r2SCAN+U gives TlPbNpCl₆ (P3̄1c) a mean Bader charge on thallium atoms of 0.80 e, a mean Bader charge on lead atoms of 1.35 e, a mean Bader charge on neptunium atoms of 2.11 e and a mean Bader charge on chlorine atoms of -0.71 e. r2SCAN meta-GGA predicts that Ta₃ZnC₂ (P6₃/mmc) has a wavelength at the reflectance minimum of 420 nm and a R_min at the reflectivity dip of 48 %. r2SCAN+rVV10 predicts that Tl₂UGeTe₄ (P2/m) has a computed smallest direct band-gap energy E_g,dir of 0.67 eV. r2SCAN+rVV10 gives Tl₂Sn₂S₅ (C2/c) a stiffness coefficient c11 of 51.6 GPa, a stiffness coefficient c12 of 25.0 GPa, a stiffness coefficient c13 of 30.9 GPa, a stiffness coefficient c22 of 39.5 GPa, a stiffness coefficient c23 of 27.4 GPa and a stiffness coefficient c33 of 68.3 GPa. r2SCAN meta-GGA gives Pd₄PtCu₅ (P4/mmm) a B_0 of 182 GPa. r2SCAN meta-GGA gives Cs₄NaPu₃O₁₂ (Im3̄m) a total spin mag. moment incl. SO coupling of 2.74 μB per formula unit. r2SCAN+rVV10 predicts that PdSbTe₄ (P2/m) has a small-sphere absorption in water over the 400–700 nm range of 17 μm²/μm³ and a small-sphere absorption in water over the 700–1350 nm range of 2.5 μm²/μm³. r2SCAN meta-GGA predicts that Co2FeSi (P4/mmm) has a V_zz(Si) of -1.82 ×10²¹ V/m² and a silicon electric field gradient (EFG) asymmetry parameter of 0.00. HSE06 hybrid DFT gives Li₃CuFe₃O₈ (R3̄m) a computed E_g of 0.00 eV. r2SCAN meta-GGA predicts that CoNi₃Rh₃ (P6₃/m) has a resistivity–mean free path product along the worst axis of 11.6 ×10⁻¹⁶ Ω m² and a spin polarization of the current of 42 %. r2SCAN meta-GGA gives CaCo₃Ge₂ (P6/mmm) an orbital-resolved DOS at E_F for Ca 3d (eV⁻¹ per Ca atom) of 0.18, an orbital-resolved DOS at E_F for Co 3d (eV⁻¹ per Co atom) of 0.59, an orbital-resolved DOS at E_F for Ge 4s (eV⁻¹ per Ge atom) of 0.021 and an orbital-resolved DOS at E_F for Ge 4p (eV⁻¹ per Ge atom) of 0.15. r2SCAN meta-GGA gives ErIrSi (Pnma) a small-sphere absorption in water over the 400–700 nm range of 12 μm²/μm³ and a small-sphere absorption in water over the 700–1350 nm range of 5.4 μm²/μm³. r2SCAN+rVV10 predicts that CaLa₂Bi₂ (P4/mbm) has a V_zz(Ca) of -0.87 ×10²¹ V/m², a calcium electric field gradient (EFG) asymmetry parameter of 0.00, an abs(C_Q) for Ca of 0.856 MHz, a maximum calcium nuclear quadrupole resonance (NQR) frequency of 0.184 MHz, a V_zz(La) of -7.45 ×10²¹ V/m² and a lanthanum electric field gradient (EFG) asymmetry parameter of 0.45. r2SCAN meta-GGA predicts that Hf₂Co₃Al (P6₃/mmc) has an orbital-resolved DOS at E_F for Hf 5d (eV⁻¹ per Hf atom) of 0.61, an orbital-resolved DOS at E_F for Co 3d (eV⁻¹ per Co atom) of 0.88 and an orbital-resolved DOS at E_F for Al 3p (eV⁻¹ per Al atom) of 0.47. r2SCAN+rVV10 predicts that CsGaSnS₄ (P2₁/m) has a m_e* along b of 0.88 m0, an electron effective mass along a of 1.2 m0 and an electron effective mass perpendicular to the ab plane of 2.5 m0. r2SCAN+rVV10 gives Gd₂H₂BrCl₃ (P3m1) a valence-band separation E_v1 − E_v2 within the VBM spin channel of 0.26 eV.